Simulation summary

| compound | case | theory | remark | (+1/−1) level's depth below the conduction band minimum [eV] | (+1/−1) level relative to the valence band maximum [eV] |
|---|---|---|---|---|---|
| substitutional N at the O site in low-density amorphous InGaZnO4 (ρ = 5.53 g/cm³) | O site, original bond lengths Ga–O 1.86 Å, Zn–O 1.94 Å, In–O 2.32 and 2.40 Å | DD-PBE0 | a learned potential made the glass; not checked against measurements, and a related check on crystals missed; one site in one model | 1.54 | 2.17 |